[r2SCAN] Ga5AlN4P2 (P3), neutral N vacancy (next to 1 Al and 3 Ga), 36-atom cell: average outward relaxation of the first-neighbor shell around the defect = -0.003 Å, largest atomic shift in the host crystal = 0.447 Å
[PET-OMAD-S (machine-learned potential)] silver palladium zinc silicide (AgPdZnSi2) (C2): incompressibility = 109 GPa
[r2SCAN+rVV10] tantalum cobalt nickel silicide (TaCoNiSi3) (R3m), manganese substituting for cobalt, sublattice concentration 1/4: near-Fermi-level density of states (DOS, window half-width ≈ 0.4 eV) = 0.260 states/eV per atom
[WC] Hf-Co-Ga compound Hf2Co4Ga3 (C2/m), (110) surface, slab thickness = 11.1 Å (remark: doubtful: it includes the strain energy of another functional's geometry): surface energy per unit area = 2.4 J m-2
[LDA] indium gallium aluminum nitride (InGa3Al2N6) (P31m), (10-10) surface, slab thickness = 9.6 Å (remark: doubtful: it includes the strain energy of another functional's geometry): surface energy per unit area = 2.2 J m-2
[MACE-MPA-0 (machine-learned potential)] Zn2TaN3 (Cmc21): mean atomic volume = 13 Å^3/atom
[HSE06] Ag-Cu-Sn compound AgCu2Sn4, slab cut parallel to the (10-11) plane, ~7 Å thick, indexed on the ordered crystal's axes, outermost Sn replaced by Bi: calculated VBM–CBM gap = 0.0 eV
[PBEsol] calcium magnesium arsenide (CaMg5As4) (P-3m1), aluminum substituting for magnesium (site 1 of 3), sublattice concentration 1/35: ΔE_sub = 1.7 eV
[LDA] U-Pd-In compound UPdIn (P-62m): near-Fermi-level density of states (DOS, window half-width ≈ 0.2 eV) = 2.411 states/eV per atom, spin polarisation in the vicinity of the Fermi level = 77.72 %, highest spin moment of any atom = 1.933 μB [lab value: ordered moment = 1.5 μB (ZrNiAl type, single crystal, for U, square-up +-++- structure below 8.5 K, neutron diffraction)]
[HSE12] Sc8AgGa2 (C2/m), (110) surface, 4.4 Å film: near-Fermi-level density of states (DOS, window half-width ≈ 0.2 eV) = 0.585 states/eV per atom
[SevenNet-0+D3(BJ) (machine-learned potential)] HgCdZn2Te3Se (Cm): mean atomic volume = 30 Å^3/atom
[PBEsol] CuYSTe (P21/c), (010) surface, slab thickness = 11.0 Å: calculated VBM–CBM gap = 0.4 eV